PBEsol+D3 gives antiperovskite AuK<sub>3</sub>O (biaxial ε<sub>∥</sub> = -1.5%, (001) plane) an energy relative to the unstrained cell of 2.225 meV/atom and a mean in-plane stress, positive in tension of -0.937 GPa. PBEsol gives LiAlSi (F-43m) (+1% biaxial strain in the (110) plane) an energy relative to the unstrained cell of 1.564 meV/atom and a mean in-plane stress, positive in tension of 1.476 GPa. Stillinger-Weber (force field) gives the zinc selenide ZnSe (biaxial ε<sub>∥</sub> = +0.75%, (001) plane) an energy relative to the unstrained cell of 0.739 meV/atom and a mean in-plane stress, positive in tension of 0.698 GPa. Tersoff (force field) gives B3 ZnO (biaxial ε<sub>∥</sub> = +3%, (111) plane) an energy relative to the unstrained cell of 14.58 meV/atom and a mean in-plane stress, positive in tension of 6.502 GPa. PET-MAD-S 1.6 (machine-learned potential) gives the lithium scandium sulfide LiScS<sub>2</sub> (#166) (uniaxial strain ∥ [1-100]: +2.25%) an energy relative to the unstrained cell of 3.380 meV/atom and a uniaxial stress, positive in tension of 2.663 GPa. r2SCAN gives Na<sub>3</sub>OCl (#221) (biaxial ε<sub>∥</sub> = +1%, (001) plane) an energy relative to the unstrained cell of 0.993 meV/atom and a mean in-plane stress, positive in tension of 0.835 GPa. vdW-DF2 gives the titanium antimonide TiSb<sub>2</sub> (#140) (biaxial ε<sub>∥</sub> = +1.5%, (001) plane) an energy relative to the unstrained cell of 4.586 meV/atom and a mean in-plane stress, positive in tension of 1.625 GPa. PET-OMAD-S (machine-learned potential) predicts that low quartz (SiO<sub>2</sub>) (biaxial ε<sub>∥</sub> = -1.2%, (0001) plane) has an energy relative to the unstrained cell of 0.954 meV/atom and a mean in-plane stress, positive in tension of -0.987 GPa. PBE+D3 gives ordered Cd<sub>0.5</sub>Zn<sub>0.5</sub>Se (#115) (uniaxial strain ∥ [001]: -3%) an energy relative to the unstrained cell of 1.796 meV/atom and a uniaxial stress, positive in tension of -0.958 GPa. PBEsol gives Cu (biaxial ε<sub>∥</sub> = -2.25%, (001) plane) (remark: doubtful) an energy relative to the unstrained cell of 7.562 meV/atom. WC gives SrGaGeH (P3m1) (+0.5% biaxial strain in the (0001) plane) an energy relative to the unstrained cell of 0.324 meV/atom and a mean in-plane stress, positive in tension of 0.782 GPa. PET-OMat-S (machine-learned potential) gives ScGaN2 (P3m1) (+3% biaxial strain in the (0001) plane, other dimensions held) an energy relative to the unstrained cell of 23.58 meV/atom and a mean in-plane stress, positive in tension of 8.904 GPa. PET-MAD-S 1.6 (machine-learned potential) predicts that NaNO<sub>2</sub> (#44) (+0.75% shear, axes [010] and [100]) has an energy relative to the unstrained cell of 0.079 meV/atom and a shear stress of 0.169 GPa. r2SCAN predicts that the magnesium antimonide Mg<sub>3</sub>Sb<sub>2</sub> (#164) (uniaxial strain ∥ [11-20]: +1%) has an energy relative to the unstrained cell of 0.403 meV/atom and a uniaxial stress, positive in tension of 0.499 GPa. PET-OMat-S (machine-learned potential) gives the gallium arsenide GaAs (biaxial ε<sub>∥</sub> = +3%, (111) plane) an energy relative to the unstrained cell of 17.59 meV/atom and a mean in-plane stress, positive in tension of 3.704 GPa. PET-OMat-S (machine-learned potential) gives ordered Sc<sub>0.5</sub>In<sub>0.5</sub>N (#160) (uniaxial strain ∥ [11-20]: +2.25%) an energy relative to the unstrained cell of 3.364 meV/atom and a uniaxial stress, positive in tension of 3.054 GPa. PET-MAD-S 1.6 (machine-learned potential) gives body-centered cubic Ta (biaxial ε<sub>∥</sub> = +1.5%, (001) plane) an energy relative to the unstrained cell of 2.990 meV/atom and a mean in-plane stress, positive in tension of 1.716 GPa. SevenNet-0 (machine-learned potential) gives Zn2SSe (P3m1) (-0.8% biaxial strain in the (0001) plane) an energy relative to the unstrained cell of 1.056 meV/atom and a mean in-plane stress, positive in tension of -0.974 GPa. PBE predicts that rock-salt BaS (#225) (biaxial ε<sub>∥</sub> = -0.75%, (111) plane) has an energy relative to the unstrained cell of 0.895 meV/atom and a mean in-plane stress, positive in tension of -0.533 GPa. PBE+D3 predicts that the barium magnesium antimonide BaMg<sub>2</sub>Sb<sub>2</sub> (#164) (biaxial ε<sub>∥</sub> = -0.8%, (0001) plane) has an energy relative to the unstrained cell of 1.089 meV/atom and a mean in-plane stress, positive in tension of -0.684 GPa. PET-OMAD-S (machine-learned potential) gives LaIn<sub>3</sub> intermetallic (#221) (uniaxial strain ∥ [110]: +3%) an energy relative to the unstrained cell of 4.344 meV/atom and a uniaxial stress, positive in tension of 1.752 GPa. MACE-MPA-0 (machine-learned potential) predicts that the lanthanum aluminum germanide LaAl<sub>2</sub>Ge<sub>2</sub> (#164) (ε = +2% along [0001], all other strain components zero) has an energy relative to the unstrained cell of 2.549 meV/atom and a uniaxial stress, positive in tension of 1.707 GPa. PET-OMAD-S (machine-learned potential) predicts that antiperovskite Ca<sub>3</sub>NSb (biaxial ε<sub>∥</sub> = -2%, (111) plane) has an energy relative to the unstrained cell of 8.427 meV/atom and a mean in-plane stress, positive in tension of -3.154 GPa. PBE+D3(BJ) predicts that rock-salt CaS (#225) (biaxial ε<sub>∥</sub> = +0.8%, (001) plane) has an energy relative to the unstrained cell of 1.123 meV/atom and a mean in-plane stress, positive in tension of 1.206 GPa. rev-vdW-DF2 gives antifluorite Na<sub>2</sub>Te (uniaxial strain ∥ [110]: -0.8%) an energy relative to the unstrained cell of 0.307 meV/atom and a uniaxial stress, positive in tension of -0.245 GPa. r2SCAN gives Na3As-type Na<sub>3</sub>P (biaxial ε<sub>∥</sub> = -1%, (0001) plane) an energy relative to the unstrained cell of 1.165 meV/atom and a mean in-plane stress, positive in tension of -0.789 GPa. PET-OMat-S (machine-learned potential) predicts that the aluminum antimonide AlSb (biaxial ε<sub>∥</sub> = +1.5%, (001) plane) has an energy relative to the unstrained cell of 2.968 meV/atom and a mean in-plane stress, positive in tension of 1.061 GPa. PET-MAD-S 1.6 (machine-learned potential) gives the indium aluminum nitride InAl<sub>2</sub>N<sub>3</sub> (#156) (biaxial ε<sub>∥</sub> = +1.5%, (0001) plane) an energy relative to the unstrained cell of 6.532 meV/atom and a mean in-plane stress, positive in tension of 5.659 GPa. PET-OMAD-S (machine-learned potential) gives the sodium yttrium selenide NaYSe<sub>2</sub> (#166) (-2.4% (0001) biaxial strain, out-of-plane dimension fixed) an energy relative to the unstrained cell of 10.27 meV/atom and a mean in-plane stress, positive in tension of -2.880 GPa. PET-OMat-S+D3(BJ) (machine-learned potential) predicts that beta-Li<sub>3</sub>Sb (uniaxial strain ∥ [110]: -0.8%) has an energy relative to the unstrained cell of 0.194 meV/atom and a uniaxial stress, positive in tension of -0.520 GPa. GFN1-xTB (tight binding) predicts that diamond cubic Sn (uniaxial strain ∥ [110]: -1.6%) has an energy relative to the unstrained cell of 1.652 meV/atom and a uniaxial stress, positive in tension of -0.933 GPa. PET-OMat-S (machine-learned potential) predicts that the sodium chloride NaCl (ε = +1.6% along [110], all other strain components zero) has an energy relative to the unstrained cell of 0.739 meV/atom and a uniaxial stress, positive in tension of 0.620 GPa.